DFT results

Within r2SCAN+rVV10, the (011) face of Cs10CrO5(N3)5F in #1 (NSP calculation) (remark: perhaps lowered by a distortion) is found to have a surface energy γ of 0.3 J m-2. The (112) face of Cs3MnCl5 in #140 was studied in r2SCAN+U, where its surface energy γ equals 0.2 J m-2. The (210) face of NaCaP in #129 was studied in r2SCAN, where its surface energy γ equals 0.6 J m-2. The (104) face of CoTe2 in #61 was studied in r2SCAN+rVV10, where its surface energy γ equals 0.7 J m-2.